r²SCAN+rVV10 gives Ca1 Cl8 Ir1 Na2 (P2/m, monoclinic) a density of states effective mass for electrons of 12 m_e, a N_C (300 K) of 1.1e+21 cm⁻³, a ΔE to next CB (same spin) of 2.05 eV, a hole eff. mass of 5.2 m_e, a density-of-states mass m_d* for holes of 4.6 m_e and a valence band effective density of states N_v at 300 K of 2.5e+20 cm⁻³.